Computed values

compound & symmetry & functional & result \\
\hline
OsLa3 & Pnma, No. 62 & r2SCAN meta-GGA & enthalpy of formation -0.17 eV per atom \\
C18H15Cl2N3O2 & P-1, No. 2 & r²SCAN+rVV10 & splitting of the top two valence bands 0.00 eV \\